Relaxed structures from a DFT study of interstitial H in amorphous In-Mg-Zn oxide (In:Mg:Zn = 3:1:2)

They can include metastable forms and reference structures, such as a clean host or a free molecule. Learned potentials proposed many of the starting structures, and made any amorphous part.

A periodic cell (HIn36Mg12O90Zn24, charge +1), relaxed in r2SCAN:
163
Lattice="12.8256 0 0 0 12.8256 0 0 0 12.8256" pbc="T T T"
In 1.643 10.033 0.003
Zn 1.981 3.043 0.152
O 4.429 11.813 0.257
O 9.744 11.653 0.487
O 11.762 7.713 0.674
In 3.151 5.731 0.911
Zn 6.415 5.671 0.984
In 5.92 8.617 1.025
In 10.851 9.73 0.986
In 11.11 5.637 1.102
O 2.108 1.318 1.248
O 7.558 7.326 1.186
In 12.1 2.538 1.331
O 12.631 10.701 1.276
Mg 0.717 12.548 1.319
O 6.767 0.617 1.385
O 10.333 3.627 1.424
O 7.457 4.094 1.386
O 7.264 10.456 1.425
O 4.813 6.848 1.543
In 8.882 0.495 1.635
O 1.818 9.098 1.834
O 2.741 3.866 1.904
Zn 0.514 7.46 2.053
In 5.586 11.692 2.094
Zn 6.661 2.47 2.184
O 11.928 0.563 2.288
H 11.197 0.005 2.635
O 12.528 5.666 2.58
O 4.956 9.52 2.626
O 2.225 6.512 2.713
O 9.835 9.119 2.721
In 3.462 1.885 2.781
Zn 8.636 7.51 2.789
O 9.815 6.013 2.877
In 3.313 8.263 2.988
O 8.526 2.058 3.053
O 0.201 2.853 3.154
O 1.396 12.123 3.225
O 4.267 12.712 3.239
O 5.215 2.714 3.319
In 8.933 4.103 3.27
In 0.632 10.185 3.341
In 1.409 4.601 3.422
In 8.546 10.59 3.385
O 9.564 12.367 3.354
O 12.487 8.358 3.629
In 0.536 1.016 4.022
O 6.632 11.014 4.057
In 11.434 6.113 4.379
O 7.434 7.542 4.362
In 5.951 8.991 4.55
Mg 8.942 0.935 4.592
Mg 10.988 9.186 4.604
O 2.454 9.833 4.603
O 2.527 1.456 4.675
O 7.363 4.119 4.688
O 4.298 7.719 4.782
In 3.03 12.044 4.782
Mg 6.193 2.526 4.965
O 10.259 4.224 5.005
O 2.783 4.51 5.047
O 12.035 10.88 5.006
O 0.063 4.812 5.178
Zn 6.84 5.817 5.324
O 9.192 9.847 5.293
O 7.192 0.881 5.507
Mg 3.963 5.939 5.463
Zn 11.829 3.155 5.672
O 10.785 7.513 5.772
O 12.535 1.281 5.877
Mg 3.185 2.818 5.948
Zn 8.849 7.966 5.867
In 6.379 11.754 5.997
Zn 3.109 8.721 6.061
Zn 11.294 12.394 6.132
O 9.949 0.982 6.258
Zn 0.481 10.394 6.388
O 5.031 2.597 6.537
O 6.048 9.661 6.496
O 1.655 11.912 6.477
O 4.421 12.189 6.489
O 5.421 5.53 6.69
O 8.207 6.214 6.651
In 1.362 5.03 6.762
O 2.801 6.681 6.943
In 9.452 4.52 6.958
Zn 1.182 0.899 7.229
Zn 9.349 10.438 7.16
In 8.165 1.152 7.407
O 1.902 3.141 7.398
O 7.913 11.744 7.465
O 11.239 3.541 7.581
Zn 4.732 1.095 7.73
Mg 6.004 3.847 7.665
O 0.217 9.022 7.653
Mg 11.332 7.622 7.803
O 3.216 9.35 7.843
O 11.039 11.287 7.83
O 7.98 3.327 7.933
O 0.085 6.255 7.892
O 9.158 8.658 7.972
Zn 5.168 9.23 8.147
Zn 11.198 1.722 8.211
Zn 1.521 7.673 8.223
In 3.028 11.496 8.158
O 2.951 0.823 8.4
In 4.272 6.17 8.484
In 7.987 7.006 8.505
O 10.033 5.88 8.642
O 6.436 0.925 8.707
O 0.084 1.184 8.878
Mg 11.967 4.888 8.902
O 5.846 7.545 9.005
O 9.521 1.104 9.123
O 4.95 4.36 9.238
Mg 1.8 2.405 9.253
In 6.954 11.826 9.343
In 12.567 10.249 9.376
O 5.042 10.857 9.363
Zn 10.147 12.104 9.403
O 1.432 11.42 9.509
O 2.545 6.692 9.7
O 11.282 8.607 9.73
Mg 8.636 2.756 9.788
O 0.504 3.784 9.898
Mg 9.424 9.036 10.026
O 8.708 10.875 10.136
O 8.297 7.353 10.51
Zn 10.048 5.589 10.577
In 0.591 0.153 10.711
O 11.588 11.816 10.713
O 10.136 3.575 10.797
O 12.049 5.902 10.776
Zn 6.295 7.342 10.951
O 2.035 1.7 11.149
In 1.318 5.241 11.114
Zn 2.598 7.929 11.141
O 0.841 9.131 11.107
O 7.264 3.068 11.212
Zn 12.025 3.075 11.227
In 5.136 3.915 11.246
In 4.893 10.619 11.449
O 6.677 12.048 11.443
In 12.149 7.802 11.461
O 5.857 5.771 11.93
O 6.402 9.149 11.866
O 3.135 4.403 11.993
Zn 10.639 0.086 12.105
In 6.757 1.184 12.125
O 3.525 9.235 12.121
O 4.859 2.008 12.193
O 9.623 9.096 12.188
O 12.072 1.358 12.297
In 8.132 10.664 12.271
In 3.277 0.592 12.423
O 1.583 12.044 12.419
O 9.587 5.692 12.482
O 1.699 6.759 12.52
Zn 8.716 7.408 12.479
O 8.972 1.378 12.562
In 8.883 3.596 12.636
O 0.158 3.959 12.821

A periodic cell (HIn36Mg12O90Zn24, charge +1), relaxed in HSE06:
163
Lattice="12.8256 0 0 0 12.8256 0 0 0 12.8256" pbc="T T T"
In 1.656 10.056 0.015
Zn 2.015 3.059 0.19
O 4.454 11.832 0.227
O 9.738 11.661 0.48
O 11.742 7.704 0.687
In 3.138 5.745 0.917
Zn 6.421 5.667 0.953
In 5.934 8.604 1.03
In 10.85 9.74 0.992
O 2.162 1.325 1.237
In 11.054 5.67 1.173
O 7.565 7.323 1.185
In 12.095 2.555 1.312
O 12.617 10.717 1.279
Mg 0.714 12.565 1.316
O 6.76 0.619 1.375
O 10.344 3.647 1.426
O 7.468 4.09 1.377
O 7.255 10.469 1.422
O 4.814 6.84 1.494
In 8.861 0.484 1.626
O 1.811 9.123 1.83
O 2.759 3.894 1.925
Zn 0.492 7.485 2.095
In 5.58 11.688 2.084
Zn 6.661 2.476 2.181
O 11.929 0.592 2.286
H 11.204 0.027 2.617
O 12.497 5.689 2.625
O 4.97 9.494 2.617
O 2.214 6.539 2.702
O 9.817 9.122 2.707
In 3.47 1.869 2.789
Zn 8.622 7.51 2.799
O 9.783 5.995 2.924
O 8.525 2.06 3.036
In 3.295 8.295 2.988
O 0.244 2.859 3.098
O 1.378 12.155 3.228
O 4.252 12.686 3.224
O 5.213 2.688 3.319
In 8.91 4.089 3.294
O 9.526 12.366 3.338
In 1.404 4.617 3.414
In 0.633 10.224 3.354
In 8.541 10.585 3.39
O 12.502 8.421 3.631
In 0.54 1.053 4.01
O 6.632 10.992 4.058
In 11.404 6.052 4.43
O 7.425 7.538 4.376
In 5.944 8.978 4.543
O 2.502 9.863 4.543
Mg 8.882 0.925 4.567
Mg 10.99 9.185 4.591
O 2.53 1.46 4.671
O 7.339 4.113 4.679
O 4.28 7.724 4.771
In 3.017 12.046 4.776
Mg 6.173 2.524 4.969
O 10.226 4.224 5.048
O 2.767 4.529 5.042
O 12.007 10.898 4.997
O 0.051 4.763 5.185
Zn 6.838 5.807 5.346
O 9.192 9.826 5.281
O 7.155 0.871 5.508
Mg 3.944 5.956 5.471
Zn 11.789 3.132 5.718
O 10.798 7.505 5.762
O 12.523 1.28 5.851
Mg 3.18 2.833 5.938
Zn 8.862 7.946 5.864
Zn 3.126 8.786 6.032
In 6.365 11.739 5.991
Zn 11.247 12.44 6.092
O 9.902 1.01 6.2
O 5.016 2.599 6.537
O 6.017 9.658 6.477
Zn 0.331 10.464 6.483
O 1.633 11.894 6.472
O 4.409 12.172 6.471
In 1.362 5.024 6.747
O 5.401 5.519 6.683
O 8.203 6.207 6.682
In 9.439 4.515 7.005
O 2.799 6.661 6.958
Zn 9.35 10.428 7.145
Zn 1.173 0.895 7.212
In 8.166 1.142 7.39
O 1.898 3.143 7.386
O 7.904 11.73 7.449
O 11.226 3.543 7.618
Zn 4.736 1.077 7.707
Mg 5.992 3.841 7.664
O 0.198 9.032 7.711
Mg 11.333 7.638 7.822
O 3.216 9.366 7.824
O 11.048 11.295 7.779
O 7.973 3.312 7.94
O 0.084 6.254 7.86
O 9.209 8.647 7.979
In 3.002 11.492 8.135
Zn 1.525 7.662 8.202
Zn 5.167 9.233 8.151
Zn 11.215 1.761 8.321
O 2.949 0.805 8.373
In 4.276 6.16 8.479
In 8.019 7.024 8.52
O 6.449 0.901 8.681
O 10.027 5.872 8.665
O 0.103 1.177 8.884
Mg 12.001 4.9 8.898
O 5.852 7.532 8.986
O 9.526 1.091 9.109
Mg 1.814 2.387 9.236
O 4.944 4.356 9.235
In 6.969 11.82 9.337
O 5.074 10.846 9.374
Zn 10.167 12.077 9.37
In 12.595 10.211 9.464
O 1.438 11.403 9.517
O 2.561 6.695 9.699
Mg 8.637 2.735 9.794
O 11.296 8.589 9.799
O 0.534 3.781 9.885
Mg 9.444 9.04 10.054
O 8.717 10.872 10.127
O 8.288 7.389 10.51
Zn 10.094 5.551 10.593
In 0.616 0.144 10.706
O 11.605 11.826 10.694
O 10.148 3.548 10.807
O 12.089 5.883 10.758
Zn 6.295 7.348 10.935
O 2.059 1.666 11.117
In 1.363 5.217 11.098
Zn 2.592 7.934 11.146
O 7.282 3.05 11.216
Zn 12.062 3.082 11.236
In 5.149 3.911 11.233
O 0.828 9.13 11.155
In 4.909 10.618 11.446
O 6.707 12.054 11.433
In 12.194 7.748 11.5
O 5.895 5.75 11.894
O 6.389 9.145 11.883
O 3.161 4.408 12.006
Zn 10.658 0.081 12.112
In 6.761 1.18 12.123
O 3.508 9.27 12.092
O 4.873 2.004 12.153
O 9.608 9.115 12.216
O 12.086 1.355 12.304
In 8.131 10.668 12.274
In 3.291 0.597 12.409
O 1.587 12.053 12.431
O 9.604 5.691 12.486
O 1.696 6.741 12.493
Zn 8.722 7.408 12.47
O 8.975 1.385 12.58
In 8.894 3.588 12.642
O 0.206 3.931 12.814

A periodic cell (HIn36Mg12O90Zn24, charge -1), relaxed in r2SCAN:
163
Lattice="12.8256 0 0 0 12.8256 0 0 0 12.8256" pbc="T T T"
In 2.188 10.232 0.04
O 8.957 1.516 0.067
Zn 2.106 3.025 0.15
O 4.066 11.612 0.082
O 6.603 10.459 0.694
O 11.778 7.722 0.751
In 5.723 8.473 0.783
In 3.137 5.696 0.921
Zn 6.456 5.607 1.019
In 12.178 2.631 1.132
In 10.758 9.635 1.144
O 2.205 1.325 1.174
In 11.004 5.748 1.2
O 7.484 7.357 1.232
Mg 0.404 12.418 1.308
O 6.663 0.538 1.443
O 10.403 3.708 1.408
O 7.494 4.065 1.509
O 4.848 6.671 1.484
O 9.262 11.372 1.522
O 12.381 10.691 1.59
O 1.804 9.2 1.8
In 9.674 0.569 1.903
O 2.796 3.872 1.922
O 11.781 0.774 1.976
In 5.563 11.63 2.046
Zn 0.523 7.493 2.089
Zn 6.803 2.289 2.251
O 12.544 5.669 2.559
O 4.996 9.409 2.573
In 3.533 1.825 2.71
O 2.235 6.568 2.682
Zn 8.57 7.513 2.792
O 9.829 9.004 2.921
O 0.221 2.952 3.017
O 9.795 6.038 2.977
In 3.249 8.36 3.042
O 8.666 2.028 3.059
O 1.283 12.172 3.173
O 4.252 12.623 3.229
O 5.271 2.668 3.287
In 8.966 4.104 3.284
In 1.443 4.621 3.412
In 0.576 10.19 3.424
In 8.863 10.785 3.572
O 12.578 8.24 3.745
In 0.439 1.107 3.807
O 6.795 10.947 3.917
O 9.819 12.55 4.061
In 11.512 6.117 4.394
O 7.413 7.399 4.391
In 6.038 8.932 4.395
O 2.562 9.932 4.501
O 2.473 1.467 4.572
Mg 11.035 9.064 4.674
In 2.903 12.099 4.748
Mg 8.894 1.241 4.795
O 7.448 3.997 4.782
O 4.299 7.735 4.768
Mg 6.126 2.534 4.98
O 10.291 4.213 5.012
O 2.811 4.523 5.026
O 12 10.768 4.958
O 0.107 4.797 5.185
Zn 6.857 5.714 5.355
O 9.165 9.709 5.38
O 7.121 0.911 5.538
Mg 3.95 5.979 5.471
O 12.389 1.26 5.662
Zn 11.856 3.17 5.688
Zn 11.023 12.486 5.694
O 10.831 7.441 5.839
Zn 8.906 7.81 5.754
In 6.308 11.752 5.846
Mg 3.15 2.793 5.868
Zn 3.468 9.084 5.993
O 5.706 9.688 6.321
O 4.362 12.207 6.422
O 9.851 1.319 6.52
O 4.977 2.604 6.537
O 1.546 11.904 6.499
O 5.423 5.465 6.645
O 8.241 6.173 6.664
Zn 0.002 10.684 6.708
In 1.377 5 6.797
In 9.491 4.471 6.979
O 2.848 6.553 7.015
Zn 1.051 0.922 7.068
O 1.78 3.014 7.241
Zn 9.329 10.403 7.185
O 7.827 11.702 7.346
In 8.054 1.139 7.504
O 10.969 11.494 7.455
O 11.298 3.56 7.606
Zn 4.706 1.075 7.693
Mg 6.003 3.826 7.657
O 0.197 9.112 7.809
O 3.217 9.328 7.849
O 0.177 6.328 7.905
Mg 11.395 7.678 7.9
O 7.965 3.339 7.999
Zn 11.123 1.664 8.114
Zn 1.653 7.763 8.09
O 9.455 8.677 8.1
In 2.989 11.522 8.125
Zn 5.214 9.201 8.193
O 2.939 0.828 8.334
In 4.342 6.138 8.469
In 8.204 7.065 8.487
O 10.135 5.882 8.611
O 6.378 0.873 8.706
O 0.033 1.136 8.759
Mg 11.987 4.976 8.876
O 5.99 7.476 8.866
Mg 1.755 2.309 9.134
O 4.971 4.317 9.235
In 7.005 11.763 9.303
Zn 10.281 11.943 9.266
O 9.554 1.06 9.44
O 5.149 10.747 9.411
O 0.598 3.827 9.719
O 2.677 6.709 9.737
In 0.102 10.062 9.715
O 1.678 11.421 9.702
Mg 8.633 2.839 9.82
O 11.488 8.511 10.036
O 8.757 10.815 9.971
Mg 9.615 9.051 10.191
O 8.535 7.228 10.5
O 11.727 11.594 10.465
Zn 10.07 5.736 10.643
In 0.459 0.169 10.673
O 10.088 3.685 10.837
O 12.101 5.811 10.83
Zn 6.383 7.079 10.8
O 1.979 1.668 11.034
In 1.476 5.17 10.991
Zn 12.062 3.255 11.075
In 5.186 3.8 11.229
Zn 2.805 7.858 11.239
O 7.294 2.987 11.27
O 1.175 9.103 11.326
O 6.762 12.132 11.373
Zn 10.176 0.792 11.469
In 5.253 10.51 11.543
O 6.51 8.785 11.611
In 12.527 7.647 11.652
O 11.913 1.478 11.893
O 6.055 5.586 11.897
O 3.228 4.386 11.977
H 9.755 12.105 11.953
O 4.835 1.892 12.108
In 3.175 0.536 12.271
In 6.795 1.173 12.296
O 3.873 8.996 12.31
O 9.54 9.234 12.308
In 8.326 10.983 12.373
O 1.682 6.674 12.468
Zn 8.556 7.546 12.474
O 1.333 12.058 12.468
O 9.518 5.807 12.577
In 8.868 3.695 12.696
O 0.352 3.912 12.672

A periodic cell (HIn36Mg12O90Zn24, charge -1), relaxed in HSE06:
163
Lattice="12.8256 0 0 0 12.8256 0 0 0 12.8256" pbc="T T T"
In 2.222 10.262 0.028
O 4.061 11.625 0.015
O 8.958 1.502 0.089
Zn 2.148 3.077 0.221
O 11.768 7.711 0.748
O 6.58 10.467 0.691
In 5.719 8.466 0.795
In 3.139 5.729 0.924
Zn 6.476 5.602 0.988
O 2.325 1.367 1.149
In 12.172 2.627 1.099
In 10.983 5.753 1.229
O 7.484 7.359 1.241
In 10.731 9.607 1.157
Mg 0.334 12.374 1.304
O 6.598 0.566 1.416
O 10.419 3.712 1.401
O 4.865 6.656 1.446
O 7.518 4.059 1.508
O 9.231 11.381 1.548
O 12.308 10.688 1.635
O 1.8 9.261 1.794
In 9.682 0.562 1.918
O 11.771 0.79 1.97
O 2.829 3.93 1.952
In 5.571 11.637 2.049
Zn 0.504 7.516 2.105
Zn 6.813 2.295 2.252
O 12.525 5.686 2.585
O 4.99 9.395 2.576
In 3.571 1.811 2.724
O 2.227 6.612 2.665
Zn 8.553 7.493 2.811
O 0.282 2.951 2.942
O 9.803 8.996 2.923
O 9.78 6.015 2.995
O 8.676 2.02 3.069
In 3.214 8.408 3.052
O 1.259 12.194 3.16
O 4.245 12.599 3.222
O 5.285 2.655 3.305
In 8.955 4.089 3.299
In 1.442 4.644 3.4
In 0.557 10.216 3.429
In 8.859 10.776 3.588
O 12.589 8.273 3.747
In 0.457 1.14 3.785
O 6.795 10.935 3.924
O 9.801 12.541 4.064
In 11.491 6.081 4.413
O 7.402 7.41 4.414
In 6.021 8.923 4.389
O 2.552 9.96 4.5
O 2.487 1.47 4.563
Mg 11.035 9.057 4.667
In 2.892 12.108 4.737
Mg 8.879 1.222 4.801
O 7.44 4 4.777
O 4.271 7.747 4.757
Mg 6.13 2.536 4.994
O 10.272 4.216 5.036
O 2.794 4.545 5.023
O 11.992 10.76 4.967
O 0.099 4.772 5.175
Zn 6.859 5.714 5.372
O 9.174 9.704 5.382
O 7.11 0.902 5.546
Mg 3.934 5.997 5.476
O 12.383 1.266 5.62
Zn 11.835 3.164 5.717
Zn 11.024 12.484 5.682
O 10.835 7.43 5.824
Zn 8.911 7.808 5.766
In 6.299 11.74 5.848
Mg 3.148 2.81 5.86
Zn 3.491 9.124 5.985
O 5.688 9.682 6.302
O 4.353 12.19 6.402
O 9.835 1.317 6.521
O 4.971 2.605 6.538
O 1.523 11.904 6.478
O 5.407 5.463 6.637
O 8.241 6.169 6.689
Zn 12.804 10.673 6.721
In 1.373 5.002 6.777
Zn 1.033 0.927 7.05
In 9.485 4.47 7.004
O 2.845 6.54 7.03
O 1.774 3.027 7.226
Zn 9.326 10.401 7.186
O 7.811 11.693 7.338
In 8.045 1.133 7.5
O 10.961 11.498 7.45
O 11.281 3.558 7.623
Zn 4.705 1.058 7.677
Mg 5.996 3.828 7.652
O 0.193 9.11 7.843
O 3.221 9.359 7.842
O 0.171 6.319 7.878
Mg 11.399 7.673 7.9
O 7.962 3.331 8.003
Zn 11.105 1.662 8.131
Zn 1.65 7.752 8.094
O 9.468 8.663 8.096
In 2.935 11.529 8.095
Zn 5.213 9.206 8.197
O 2.925 0.819 8.288
In 4.342 6.132 8.467
In 8.224 7.065 8.5
O 10.138 5.875 8.62
O 6.382 0.848 8.693
O 0.025 1.131 8.747
Mg 12 4.979 8.876
O 5.991 7.461 8.859
Mg 1.743 2.297 9.112
O 4.976 4.323 9.229
In 7.027 11.757 9.308
Zn 10.293 11.937 9.269
O 9.557 1.059 9.447
O 5.216 10.713 9.441
O 0.616 3.834 9.714
O 2.691 6.709 9.74
In 0.1 10.054 9.746
O 1.669 11.409 9.695
Mg 8.644 2.837 9.825
O 8.774 10.809 9.947
O 11.491 8.516 10.077
Mg 9.62 9.052 10.204
O 8.544 7.232 10.499
O 11.743 11.601 10.463
In 0.468 0.162 10.668
Zn 10.092 5.73 10.658
O 10.097 3.681 10.846
O 12.126 5.816 10.822
Zn 6.386 7.075 10.789
O 1.983 1.623 10.98
In 1.497 5.154 10.995
Zn 12.087 3.248 11.067
In 5.195 3.802 11.212
Zn 2.793 7.867 11.245
O 7.321 2.977 11.279
O 1.17 9.108 11.352
O 6.803 12.126 11.378
Zn 10.175 0.793 11.483
O 6.51 8.756 11.648
In 5.282 10.498 11.551
In 12.542 7.635 11.666
O 11.917 1.478 11.895
O 6.086 5.561 11.87
O 4.853 1.887 12.018
O 3.247 4.401 11.985
H 9.779 12.073 11.967
In 3.185 0.557 12.237
In 6.793 1.171 12.276
O 3.879 9.004 12.308
O 9.521 9.247 12.326
In 8.33 10.995 12.405
O 1.684 6.663 12.457
Zn 8.544 7.546 12.473
O 1.319 12.068 12.496
O 9.525 5.805 12.588
In 8.884 3.681 12.7
O 0.383 3.891 12.664

A periodic cell (In36Mg12O90Zn24), relaxed in r2SCAN:
162
Lattice="12.8256 0 0 0 12.8256 0 0 0 12.8256" pbc="T T T"
Zn 2.09 2.985 0.107
In 1.733 10.057 0.121
O 4.359 11.754 0.239
O 11.75 7.661 0.71
In 3.112 5.675 0.945
In 5.798 8.55 0.946
Zn 6.418 5.604 1
In 10.859 9.662 1.043
O 9.532 11.418 1.128
O 2.098 1.294 1.216
In 12.217 2.616 1.202
In 11.008 5.675 1.188
O 7.498 7.295 1.188
O 12.627 10.617 1.332
Mg 0.54 12.499 1.29
O 10.39 3.637 1.386
O 7.081 10.313 1.383
O 6.82 0.487 1.521
O 7.465 4.042 1.495
O 4.809 6.733 1.488
In 9.697 0.557 1.838
O 2.754 3.824 1.926
O 1.775 9.031 1.896
O 11.821 0.731 1.995
Zn 0.499 7.418 2.095
In 5.561 11.654 2.105
Zn 6.79 2.271 2.285
O 12.52 5.632 2.574
O 4.92 9.429 2.633
In 3.479 1.838 2.738
O 2.224 6.478 2.74
Zn 8.571 7.51 2.77
O 9.797 9.055 2.769
O 9.778 6.022 2.933
O 8.696 2.031 3.037
O 0.152 2.932 3.131
In 3.268 8.252 3.079
In 8.603 10.722 3.211
O 1.264 12.12 3.187
O 4.207 12.661 3.236
O 5.25 2.65 3.298
In 8.936 4.099 3.309
In 0.588 10.142 3.428
In 1.425 4.58 3.458
O 12.453 8.259 3.678
In 0.4 1.045 3.845
O 9.659 12.405 3.871
O 6.673 10.979 4.021
O 7.373 7.384 4.344
In 11.483 6.162 4.396
In 6.02 8.941 4.451
O 2.533 9.901 4.531
O 2.423 1.446 4.593
Mg 10.899 9.136 4.575
Mg 8.796 1.087 4.71
O 7.414 3.994 4.804
O 4.298 7.701 4.824
In 2.889 12.079 4.756
O 11.954 10.79 4.911
Mg 6.085 2.525 5.009
O 10.264 4.271 5.01
O 2.796 4.482 5.077
O 0.081 4.841 5.206
O 9.028 9.721 5.236
Zn 6.822 5.721 5.362
Mg 3.928 5.947 5.535
O 7.059 0.88 5.557
Zn 11.825 3.19 5.614
Zn 10.927 12.415 5.615
O 12.307 1.25 5.672
O 10.777 7.508 5.818
Zn 8.844 7.841 5.754
Mg 3.119 2.744 5.904
In 6.259 11.724 5.937
Zn 3.443 9.069 6.02
O 9.799 1.181 6.431
O 5.659 9.659 6.381
O 1.489 11.928 6.493
O 4.307 12.197 6.461
O 4.945 2.572 6.58
O 5.42 5.474 6.704
O 8.206 6.198 6.671
Zn 12.791 10.676 6.667
In 1.35 4.964 6.826
In 9.425 4.462 6.958
Zn 0.982 0.94 7.068
O 2.818 6.511 7.073
Zn 9.255 10.381 7.055
O 1.727 2.957 7.255
O 10.907 11.424 7.443
O 7.782 11.668 7.439
In 8.023 1.104 7.481
O 11.237 3.531 7.569
Mg 5.959 3.813 7.681
Zn 4.699 1.058 7.773
O 0.15 9.106 7.773
O 0.118 6.312 7.906
Mg 11.358 7.702 7.859
O 3.156 9.319 7.875
Zn 11.113 1.623 8.005
O 7.924 3.3 7.972
Zn 1.607 7.754 8.085
O 9.317 8.7 8.086
In 2.915 11.518 8.117
Zn 5.146 9.203 8.227
O 2.944 0.798 8.423
In 4.323 6.135 8.536
In 8.112 7.052 8.514
O 10.016 5.811 8.666
O 6.397 0.874 8.783
O 12.818 1.119 8.787
Mg 11.958 4.924 8.852
O 5.912 7.524 8.983
Mg 1.764 2.275 9.167
Zn 10.273 11.924 9.245
O 4.943 4.295 9.274
O 9.529 1.034 9.386
O 5.1 10.8 9.397
In 7.007 11.77 9.415
O 0.632 3.821 9.723
In 12.793 10.056 9.672
O 1.569 11.372 9.667
Mg 8.532 2.804 9.794
O 2.637 6.717 9.768
O 11.388 8.451 9.932
Mg 9.544 9.049 10.165
O 8.775 10.889 10.181
O 8.383 7.321 10.53
O 11.655 11.61 10.544
Zn 10.018 5.585 10.614
In 0.478 0.134 10.689
O 12.039 5.696 10.807
O 10.072 3.494 10.852
Zn 6.365 7.272 10.937
In 1.506 5.181 10.984
O 2.009 1.652 11.096
Zn 12.13 3.269 11.117
Zn 10.25 1.121 11.262
O 7.266 2.954 11.311
In 5.194 3.818 11.277
Zn 2.717 7.889 11.254
O 0.974 9.029 11.275
In 4.939 10.563 11.47
O 6.712 12.014 11.515
In 12.37 7.556 11.568
O 6.415 9.064 11.804
O 11.991 1.456 11.925
O 6.006 5.665 11.893
O 3.226 4.379 12.002
O 4.849 1.916 12.225
O 9.579 9.138 12.267
O 3.629 9.153 12.307
In 3.217 0.517 12.368
In 6.773 1.099 12.352
In 8.17 10.727 12.418
O 1.481 12.023 12.441
O 9.539 5.695 12.511
O 1.655 6.663 12.486
Zn 8.676 7.436 12.509
O 8.998 1.345 12.746
In 8.845 3.6 12.717
O 0.338 3.922 12.725

A periodic cell (HIn36Mg12O90Zn24, charge +1), relaxed in r2SCAN:
163
Lattice="12.8256 0 0 0 12.8256 0 0 0 12.8256" pbc="T T T"
In 2.199 10.175 0.032
Zn 2.05 3.029 0.147
O 4.196 11.577 0.154
O 9.806 11.618 0.462
O 11.78 7.756 0.738
In 3.132 5.71 0.915
In 5.798 8.508 0.905
Zn 6.422 5.562 0.976
In 10.747 9.626 0.998
O 2.164 1.321 1.194
In 12.142 2.562 1.203
In 11.031 5.684 1.188
O 7.49 7.275 1.165
Mg 0.699 12.638 1.346
O 6.883 0.469 1.437
O 10.376 3.653 1.4
O 7.49 4.012 1.401
O 7.196 10.362 1.408
O 4.843 6.694 1.487
In 9.458 0.548 1.741
O 1.669 9.307 1.82
O 12.215 10.912 1.751
O 2.741 3.886 1.929
O 11.768 0.686 2.053
Zn 0.451 7.54 2.129
In 5.581 11.654 2.075
H 11.662 11.666 2.055
Zn 6.774 2.294 2.197
O 4.89 9.451 2.53
O 12.496 5.722 2.612
O 2.178 6.614 2.641
O 9.752 9.053 2.744
In 3.48 1.894 2.75
Zn 8.531 7.465 2.761
O 9.765 6.015 2.928
O 8.635 2.037 3.038
In 3.167 8.397 3.013
O 0.201 2.937 3.06
O 4.166 12.663 3.118
O 1.296 12.198 3.236
O 5.275 2.644 3.261
In 8.931 4.08 3.297
In 8.429 10.549 3.328
In 1.389 4.649 3.417
O 9.462 12.267 3.494
In 0.58 10.259 3.564
O 12.489 8.391 3.716
In 0.416 1.113 3.914
O 6.514 10.957 4.04
O 7.328 7.45 4.324
In 11.416 6.123 4.435
In 5.884 8.938 4.494
O 2.505 9.907 4.545
Mg 8.791 0.892 4.577
O 2.478 1.482 4.622
Mg 10.902 9.197 4.588
O 7.377 4.054 4.737
O 4.186 7.751 4.769
In 2.964 12.118 4.761
Mg 6.146 2.511 4.961
O 10.244 4.284 5.038
O 2.778 4.545 5.018
O 11.915 10.897 5.024
O 0.056 4.813 5.187
Zn 6.815 5.752 5.338
O 9.054 9.762 5.27
O 7.082 0.837 5.513
Mg 3.938 5.976 5.476
Zn 11.777 3.176 5.693
Zn 8.806 7.881 5.727
O 12.466 1.315 5.795
O 10.754 7.541 5.79
Mg 3.159 2.831 5.899
Zn 11.127 12.526 5.929
In 6.342 11.686 6.002
Zn 3.108 8.839 6.055
O 9.854 1.13 6.176
O 4.367 12.154 6.439
O 4.991 2.599 6.521
O 5.997 9.598 6.458
O 1.546 11.89 6.484
O 5.397 5.5 6.678
O 8.186 6.243 6.651
Zn 0.034 10.641 6.726
In 1.359 5.032 6.767
In 9.433 4.529 6.991
O 2.809 6.654 6.983
Zn 1.136 0.93 7.123
Zn 9.346 10.395 7.104
O 1.853 3.104 7.321
In 8.142 1.151 7.386
O 7.913 11.712 7.432
O 11.226 3.548 7.605
O 11.022 11.381 7.603
Zn 4.733 1.072 7.688
Mg 5.991 3.821 7.662
O 0.182 9.088 7.835
O 0.104 6.299 7.878
Mg 11.329 7.679 7.866
O 3.196 9.347 7.861
O 7.965 3.324 7.95
O 9.376 8.718 8.115
Zn 5.169 9.197 8.138
In 2.977 11.506 8.1
Zn 1.55 7.696 8.197
O 2.944 0.82 8.319
Zn 11.206 1.746 8.259
In 4.306 6.14 8.491
In 8.096 7.109 8.483
O 10.085 5.921 8.61
O 6.431 0.894 8.668
O 0.097 1.138 8.817
Mg 11.973 4.932 8.883
O 5.897 7.526 8.984
O 9.534 1.064 9.105
Mg 1.825 2.353 9.174
O 4.936 4.304 9.24
O 5.127 10.825 9.313
Zn 10.247 12.039 9.282
In 7.035 11.835 9.35
O 2.588 6.668 9.709
In 12.814 10.122 9.715
O 1.589 11.421 9.655
Mg 8.649 2.732 9.784
O 0.536 3.754 9.787
O 11.443 8.571 10.028
Mg 9.566 9.058 10.157
O 8.781 10.916 10.167
O 8.403 7.286 10.498
Zn 10.072 5.671 10.582
O 11.636 11.743 10.644
In 0.577 0.192 10.696
O 10.12 3.627 10.758
O 12.1 5.842 10.782
Zn 6.379 7.257 10.905
In 1.401 5.13 11.036
O 2.099 1.664 11.077
Zn 12.014 3.121 11.127
O 7.301 2.975 11.237
In 5.197 3.827 11.241
Zn 2.725 7.825 11.199
O 1.113 9.135 11.314
In 5.025 10.519 11.357
O 6.659 12.026 11.466
In 12.492 7.653 11.619
O 6.525 9.086 11.797
O 5.981 5.678 11.873
Zn 10.628 0.061 11.986
O 3.205 4.375 11.993
O 12.053 1.367 12.056
O 4.917 1.909 12.22
O 3.841 8.973 12.22
O 9.531 9.078 12.238
In 6.868 1.134 12.258
In 8.13 10.687 12.317
In 3.288 0.554 12.362
O 9.605 5.709 12.505
O 1.653 6.676 12.462
Zn 8.65 7.381 12.481
O 1.444 12.029 12.489
O 9.07 1.364 12.633
In 8.921 3.594 12.631
O 0.266 3.901 12.716
